DFT results

Q: What does rev-vdW-DF2 give for an ordered monolayer of the alkyne C20H38 (R-C≡CH → RCC* + ½ H2, R = octadecyl) on bare (111)-oriented copper surface (3.64 molecules per nm², 1 per cell) (remark: this kind of calculation missed its lab check; such changes were mostly too negative)?
A: The change in work function on coating is -1.78 eV.